Calculated properties

| compound | system | method | remark | result |
|---|---|---|---|---|
| excess Rh atom in non-crystalline TiSi2O6 | ensemble mean over amorphous models, lowest-energy site in each | r2SCAN+rVV10 on r2SCAN geometries | not checked against measurements; a learned potential made the glass | (3+/2+) thermodynamic transition level above the valence band edge 0.86 eV; (2+/+) thermodynamic transition level above the valence band edge 1.40 eV; (+/0) thermodynamic transition level above the valence band edge 2.65 eV; (0/−) thermodynamic transition level above the valence band edge 3.25 eV |
| fluorite CaF2 | lanthanum-on-calcium substitution, total spin moment of 1 μB in the 0 charge state and 0 μB in the -1 charge state, with a metastable structure in the 0 charge state | HISS | this method missed its lab check | (0/−) thermodynamic transition level above the valence band edge 9.45 eV; (0/−) thermodynamic transition level below the conduction band edge 1.14 eV |